Calculated properties

DFT-r2SCAN predicts that CuY$_2$BaO$_5$ (Pnma, orthorhombic) (T/K = 600) has a median free path of the heat carriers of 21 nm, a v$_{median}$ of heat-carrying phonons of 2.9 km/s and a τ$_{median}$ of heat-conducting phonons of 6.0 ps. DFT-r2SCAN gives Pt$_2$Ba$_5$O$_9$ (P321, trigonal) (T/K = 600) a median free path of the heat carriers of 12 nm, a v$_{median}$ of heat-carrying phonons of 2.0 km/s and a τ$_{median}$ of heat-conducting phonons of 4.7 ps. DFT-r2SCAN predicts that CuBaSi$_2$O$_6$ (I4$_1$/acd, tetragonal) (T/K = 600) has a median free path of the heat carriers of 1.0 nm, a v$_{median}$ of heat-carrying phonons of 2.1 km/s and a τ$_{median}$ of heat-conducting phonons of 0.54 ps. DFT-r2SCAN gives CaMg2S3 (P-3m1) (at 600 K) a median free path of the heat carriers of 6.0 nm, a v$_{median}$ of heat-carrying phonons of 3.4 km/s and a τ$_{median}$ of heat-conducting phonons of 1.9 ps. r²SCAN+rVV10 predicts that RuOCl2 (Immm) (at 300 K) (remark: These force constants put the top of the spectrum at 860 cm⁻¹, where frozen waves give 912, so the fit is doubtful) has a median free path of the heat carriers of 78 nm, a v$_{median}$ of heat-carrying phonons of 3.9 km/s and a τ$_{median}$ of heat-conducting phonons of 18 ps. DFT-r2SCAN predicts that tetragonal Ni$_3$Ta (T/K = 600) has a median free path of the heat carriers of 11 nm, a v$_{median}$ of heat-carrying phonons of 2.6 km/s and a τ$_{median}$ of heat-conducting phonons of 4.6 ps. r²SCAN+rVV10 predicts that SnKSb (P6$_3$mc, hexagonal) (T/K = 600) has a median free path of the heat carriers of 14 nm, a v$_{median}$ of heat-carrying phonons of 1.6 km/s and a τ$_{median}$ of heat-conducting phonons of 8.6 ps. DFT-r2SCAN gives Ag2ZnGeS4 (Pmn21) (at 300 K) a median free path of the heat carriers of 32 nm, a v$_{median}$ of heat-carrying phonons of 1.7 km/s and a τ$_{median}$ of heat-conducting phonons of 14 ps. DFT-r2SCAN gives Bi$_2$TbO$_4$Br (P4/mmm, tetragonal) (T/K = 600) a median free path of the heat carriers of 18 nm, a v$_{median}$ of heat-carrying phonons of 2.1 km/s and a τ$_{median}$ of heat-conducting phonons of 7.9 ps. DFT-r2SCAN gives BiCu2O2(PO4) (Pnma) (at 600 K) a median free path of the heat carriers of 3.3 nm, a v$_{median}$ of heat-carrying phonons of 2.0 km/s and a τ$_{median}$ of heat-conducting phonons of 2.3 ps. DFT-r2SCAN gives CuNaO$_2$ (C2/m, monoclinic) (T/K = 600) a median free path of the heat carriers of 9.8 nm, a v$_{median}$ of heat-carrying phonons of 4.0 km/s and a τ$_{median}$ of heat-conducting phonons of 2.1 ps. DFT-r2SCAN predicts that CsGa$_3$Se$_2$O$_6$F$_6$ (P6$_3$mc, hexagonal) (T/K = 600) has a median free path of the heat carriers of 11 nm, a v$_{median}$ of heat-carrying phonons of 1.9 km/s and a τ$_{median}$ of heat-conducting phonons of 7.2 ps. r²SCAN+U predicts that VMgSrF$_6$ (P-31c, trigonal) (T/K = 600) has a median free path of the heat carriers of 11 nm, a v$_{median}$ of heat-carrying phonons of 2.7 km/s and a τ$_{median}$ of heat-conducting phonons of 3.7 ps. DFT-r2SCAN predicts that half-Heusler BiNiHo (T/K = 300) has a median free path of the heat carriers of 36 nm, a v$_{median}$ of heat-carrying phonons of 2.0 km/s and a τ$_{median}$ of heat-conducting phonons of 17 ps. r²SCAN+rVV10 gives NaBa3TaS6 (R-3c) (at 600 K) a median free path of the heat carriers of 16 nm, a v$_{median}$ of heat-carrying phonons of 2.2 km/s and a τ$_{median}$ of heat-conducting phonons of 7.0 ps. r²SCAN+rVV10 predicts that BaS$_2$ (C2/c, monoclinic) (T/K = 300) has a median free path of the heat carriers of 24 nm, a v$_{median}$ of heat-carrying phonons of 1.9 km/s and a τ$_{median}$ of heat-conducting phonons of 12 ps.